Computed values

Sr₂La₂Ag₂SeS₅ in Cm
functional: PET-OMAD-S (machine-learned potential)
G_VRH: 18.08 GPa
polycrystalline Young's modulus (Hill): 46.98 GPa
maximum zone-centre phonon frequency ω_max of the modelled cell: 270.4 cm⁻¹
E_mix (ref. SrLaAgSe₃ and SrLaAgS₃, both C2/m): 8.322 meV per atom
Poisson's ratio (Hill): 0.299
longitudinal acoustic velocity (polycrystalline average): 3.528 km s⁻¹

ScNi in Pm-3m
functional: GGA-PBEsol
electronic DOS in a window of about ±0.2 eV centered on the Fermi energy: 0.640 states/eV per atom
Fermi-surface average of v_F: 6.203 10⁵ m/s
polarization-averaged intraband plasma energy: 6.462 eV
mean ρ_0 × λ over crystal directions: 7.131 10⁻¹⁶ Ω m²